We ran r²SCAN on Al3In5P8 (Cm) (remark: doubtful) and found that its m_e* is 0.14 m₀. When AsIn2P (R3m) (+3% biaxial strain in the (0001) plane) is calculated with PBEsol, the lowest optical phonon frequency at Γ (imaginary shown as negative) is 37.23 cm-1. We ran BLYP+D3(BJ) on Ag2GeHgS4 (I-42m) and found that its volume is 23.6 Å³/atom. We ran HSE06 on GeRu2Zr (Fm-3m) and found that its calculated band gap is 0.66 eV.